Computed values

At the MACE-MPA-0 (machine-learned potential) level, the (110) surface of tetragonal B4CO4 [I-4] (4.0 Å thick) shows a surface energy per unit area of -0.41 J m⁻². According to PBEsol, the (100) surface of orthorhombic Zr2PtSi2 [Immm] (5.7 Å thick) has a near-Fermi-level density of states (DOS, window half-width ≈ 0.2 eV) of 0.708 states/eV per atom. At the MACE-MPA-0 (machine-learned potential) level, the point defect Ir_{Ni}[0] in tetragonal Y2IrNi [P4/mmm] (32-atom supercell, elemental reference states) shows an E_f of -0.79 eV. At the BEEF-vdW level, HfFeIr2Co2Ga2 [P-4m2] shows a calculated band gap of 0.00 eV. At the MS-B86bl level, a neutral Al vacancy in Al3PO7 [R3m] (33-atom cell) shows a calculated largest E_g near the Fermi energy of 4.694 eV and a calculated occupied-unoccupied gap of 0.727 eV. At the r2SCAN+D3(BJ)-ATM level, the point defect V_{W}[0] (next to 3 Mo, 3 Ta and 2 W) in monoclinic Ta4W3Mo4 [C2/m] (periodic cell with 44 atoms) shows a near-Fermi-level density of states (DOS, window half-width ≈ 0.4 eV) of 0.599 states/eV per atom. According to r2SCAN, the point defect V_{P}[0] in tetragonal AuGeP2 [I-42d] (periodic cell with 32 atoms) has an average outward movement of the atoms coordinating the defect site of 0.063 Å and a maximum host-atom displacement Δr_max of 0.386 Å. At the SevenNet-l3i5 (machine-learned potential) level, the point defect Sb_{Ta} in M'-yttrium tantalate (sublattice concentration 1/4) shows a substitution energy of 5.32 eV. At the r2SCAN level, In4SbP3 [P-43m] shows a formation enthalpy of -0.29 eV atom⁻¹. According to PBEsol, rhombohedral Ti8PbO9 [R3m] (two widely spaced dopants) has a near-Fermi-level density of states (DOS, window half-width ≈ 0.4 eV) of 0.337 states/eV per atom and an energy of the pair relative to the two isolated defects of -0.240 eV. At the TM level, monoclinic Cd3ZnHg2O6 [C2/m] shows a m_e* of 0.82 m_0. According to r2SCANh, SrAl4O7 [C2/c] has a calculated largest E_g near the Fermi energy of 5.325 eV and a calculated occupied-unoccupied gap of 5.325 eV. In experiments on SrAl4O7 (C2/c), the optical gap is 5.11 eV (powder, doped with 15% Dy3+, combustion synthesis, UV absorption). According to LDA, the point defect Cd_{V} in C15 Laves phase TaV2 (sublattice concentration 1/16) (remark: doubtful: it includes the strain energy of another functional's geometry) has a substitution energy of 1.13 eV. According to BEEF-vdW, the (110) surface of cubic IrNiCuAl [F-43m] (4.1 Å thick) has a WF of 4.99 eV. According to HSE06, the (10-10) surface of Sc3PtGa5 [P-62m] (17.2 Å film) (remark: doubtful: it includes the strain energy of another functional's geometry) has a surface energy per unit area of 1.62 J m⁻². At the r2SCAN level, a neutral P vacancy (site 2 of 3) in In6NP3As2 [Cm] (36-atom cell) shows an average outward movement of the atoms coordinating the defect site of -0.192 Å and a maximum host-atom displacement Δr_max of 0.710 Å. At the r2SCAN level, the point defect Ga_{i}[0] in trigonal Co2Ga3 [P-3m1] (30-atom simulation cell, Ga-rich chemical potentials) shows an E_f of 0.15 eV. According to HSE06, the point defect Br_{O} in B1 cadmium oxide (sublattice concentration 1/16) has a near-Fermi-level density of states (DOS, window half-width ≈ 0.4 eV) of 0.033 states/eV per atom. According to PBEsol, the point defect Mg_{Li} in monoclinic LiNb3O8 (lithium triniobate) [Cm] (sublattice concentration 1/4) has a substitution energy of -0.99 eV. At the r2SCAN level, the point defect P_{N} (next to 6 Hf) in rhombohedral Hf3ZrCN2 [R3m] (sublattice concentration 1/8) shows a near-Fermi-level density of states (DOS, window half-width ≈ 0.4 eV) of 0.439 states/eV per atom. At the r2SCAN level, the point defect v_{V}[0] (next to 2 Al and 6 V) in orthorhombic V7Al [Cmmm] (periodic cell with 32 atoms) shows a near-Fermi-level density of states (DOS, window half-width ≈ 0.4 eV) of 1.219 states/eV per atom. At the HSEsol level, tetragonal RuPt6Pd [P4/mmm] shows a near-Fermi-level density of states (DOS, window half-width ≈ 0.4 eV) of 1.006 states/eV per atom. According to r2SCAN, the point defect N_{C}[0] in trigonal Ta3Nb2CN4 [P3m1] (periodic cell with 40 atoms) has an average outward movement of the atoms coordinating the defect site of 0.007 Å and a maximum host-atom displacement Δr_max of 0.013 Å. At the r2SCAN level, Li2SrSe2 [P-3m1] shows a calculated band gap of 3.39 eV. At the r2SCAN level, the point defect Fe_{Cu} (site 1 of 2) in rhombohedral Ag3Cu4 [R3] (sublattice concentration 1/16) shows a substitution energy of 0.76 eV. At the LDA level, Ca2Cu4ZnGe3 [P-4m2] shows a near-Fermi-level density of states (DOS, window half-width ≈ 0.4 eV) of 0.402 states/eV per atom. According to r2SCAN+SOC, a neutral He interstitial in Y2HfP3 [P-3m1] (24-atom cell) has a near-Fermi-level density of states (DOS, window half-width ≈ 0.4 eV) of 0.232 states/eV per atom. At the PBEsol level, tetragonal Tl2HgSnTe4 [I-42m] shows a modulus of rigidity (Hill average) of 13.96 GPa, an aggregate Young's modulus Y (VRH) of 35.59 GPa, a C11 of 37.99 GPa, a C12 of 18.65 GPa, a C13 of 18.19 GPa and a C33 of 54.12 GPa. According to r2SCAN, the point defect Zn_{In} in monoclinic InAl2Sb3 [Cc] (sublattice concentration 1/6) has a calculated largest E_g near the Fermi energy of 1.319 eV and a calculated occupied-unoccupied gap of 0.000 eV. At the rMS-RPBEl level, a (110)-oriented slab of CaP3 (calcium triphosphide) (approx. thickness 11 Å, Sb instead of the outermost P) shows a WF of 4.20 eV. At the r2SCAN level, the (110) surface of FrRbMnF6 [F-43m] (9.4 Å film) shows a CBM depth below vacuum of 4.30 eV. According to r2SCAN+D3(BJ), the point defect Sr_{Zn}[0] in hexagonal Sr2Zn2Sb2O [P6_3/mmc] (periodic cell with 42 atoms) has a calculated largest E_g near the Fermi energy of 0.818 eV and a calculated occupied-unoccupied gap of 0.818 eV.